First-principles data

Formula & Case & Functional & Remark & Zn 1s BE shift (initial state only) vs. mean Zn BE of the defect-free film [eV] & ΔE$_B$(Zn 1s, initial state) with respect to the same site in the defect-free cell [eV] \\
\hline
a-InGaZnO$_4$ (low density, 4.75 g/cc) & Zn atom (bonded to 4 O; 2.12 Å from the defect) at an O vacancy (charge +2; the missing O was bonded to 2 Ga and 2 Zn; nearest metals Ga at 1.7 Å, Zn at 2.1 Å, Ga at 2.5 Å, Zn at 2.7 Å and Ga at 3.1 Å) & DFT-r2SCAN & not checked against measurements; a learned potential made the glass; includes a lasting rearrangement of the glass; without the cell's charged background, about 0.2 eV higher per unit of positive charge; with the core hole its sign may differ & -0.20 & -0.27 \\